Formula & Space group & System & Functional & Remark & Result \\
\hline
Cd5Te4Se & P3m1 & interstitial Al & r2SCAN+rVV10 & with one Cd atom pushed out of its site & excess volume of the cell with one added Al atom over the pristine cell 22.1 Å3 \\
SnPt$_{17}$La$_{27}$ & P1 & (101) surface & r2SCAN meta-GGA & - & surface energy 0.82 J/m2 \\
In$_{2}$Se$_{2}$S & R3m & - & HSE06 hybrid DFT & - & calculated minimum direct band gap 1.59 eV; calculated energy gap including spin-orbit interaction 1.43 eV \\
MgHg4Te5 & I-4m2 & interstitial Cl & r2SCAN+rVV10 & - & excess volume of the cell with one added Cl atom over the pristine cell 22.0 Å3; Δμ$_{tot}$ of the cell upon incorporation of a single Cl atom 0.00 μB \\
Ca12YFe3Al4Zr8Si4O48 & C2 & - & r2SCAN+U & the magnetic order is undecided & highest magnetic moment on any atom 3.79 μB; spontaneous magnetization 0.06 T; energy of the lowest non-ferromagnetic order relative to the ferromagnetic state -5 meV per magnetic atom \\
Fe$_{2}$Mn$_{5}$ & C2/c & - & r2SCAN meta-GGA & - & net magnetization 0.00 Bohr magnetons per atom \\
AlFe$_{8}$ & I4/mmm & (110) surface & r2SCAN meta-GGA & - & r²SCAN adsorption energy of H -0.76 eV; r²SCAN adsorption energy of N -1.50 eV; r2SCAN-calculated ΔΔE_ads(H − N) 0.735 eV \\
Ti$_{3}$N$_{2}$ & R$\bar{3}$c & (01$\bar{1}$2) surface & r2SCAN+rVV10 & - & work function φ 3.20 eV \\